At the DFT-r2SCAN level, Ba$_2$MgCu$_3$Sn$_4$ [P$\bar{4}$m2, tetragonal] shows a cell volume per atom of 25 Å3/atom.
According to DFT-r2SCAN, Ba$_2$OF$_2$ [Ibam, orthorhombic] has a cell volume per atom of 22 Å3/atom.
At the DFT-r2SCAN level, Ti$_4$MoIr$_5$ [P4/mmm, tetragonal] shows a cell volume per atom of 15 Å3/atom.
At the r2SCAN+rVV10 level, AgPd$_2$Te$_4$ [Fd$\bar{3}$m, cubic] shows a cell volume per atom of 26 Å3/atom.
According to DFT-r2SCAN, La3Gd5O12 [I212121] has a cell volume per atom of 17 Å3/atom.
At the r2SCAN+U level, Ag$_3$Co$_2$Cl$_8$ [C2/m, monoclinic] shows a cell volume per atom of 24 Å3/atom.
According to DFT-r2SCAN, ZnPt$_{12}$O$_{16}$ [Fm$\bar{3}$, cubic] has a cell volume per atom of 12 Å3/atom.
At the DFT-r2SCAN level, Ag$_5$AuF$_6$ [C2/m, monoclinic] shows a cell volume per atom of 15 Å3/atom.
According to r2SCAN+rVV10, Ca$_2$Bi$_{10}$O$_{17}$ [Cm, monoclinic] has a cell volume per atom of 18 Å3/atom.
According to DFT-r2SCAN, MoCr$_2$Ga [Ama2, orthorhombic] has a cell volume per atom of 14 Å3/atom.
At the r2SCAN+rVV10 level, CsCuZnS$_2$ [Cmme, orthorhombic] shows a cell volume per atom of 24 Å3/atom.
At the DFT-r2SCAN level, Co$_5$Al$_3$ [Cmmm, orthorhombic] shows a cell volume per atom of 11 Å3/atom.
According to DFT-r2SCAN, CaAmV$_2$O$_8$ [I$\bar{4}$m2, tetragonal] has a cell volume per atom of 14 Å3/atom.
At the r2SCAN+rVV10 level, Na3PaU2Te6 [C2/m] shows a cell volume per atom of 32 Å3/atom.
According to DFT-r2SCAN, Ni$_2$PtIn [P4/mmm, tetragonal] has a cell volume per atom of 14 Å3/atom.
According to DFT-r2SCAN, TiVMnCo [P4mm, tetragonal] has a cell volume per atom of 12 Å3/atom.
At the DFT-r2SCAN level, Hf$_2$ZrNi$_4$P$_4$ [Pm, monoclinic] shows a cell volume per atom of 15 Å3/atom.
According to DFT-r2SCAN, CsRb2AlF6 [R-3m] has a cell volume per atom of 20 Å3/atom.
At the DFT-r2SCAN level, La$_2$Pd$_4$AgSb$_3$ [P$\bar{4}$m2, tetragonal] shows a cell volume per atom of 22 Å3/atom.
At the DFT-r2SCAN level, HfPd$_5$Al [P4/mmm, tetragonal] shows a cell volume per atom of 16 Å3/atom.
At the r2SCAN+U level, Sr$_{16}$Mn$_8$O$_{29}$ [P1, triclinic] shows a cell volume per atom of 14 Å3/atom.
At the r2SCAN+U level, CsFeMoF$_6$ [Imma, orthorhombic] shows a cell volume per atom of 17 Å3/atom.
According to DFT-r2SCAN, LiPd$_4$HgP [P4/mmm, tetragonal] has a cell volume per atom of 16 Å3/atom.
At the DFT-r2SCAN level, Ta$_2$Ga$_3$Al [C2/m, monoclinic] shows a cell volume per atom of 17 Å3/atom.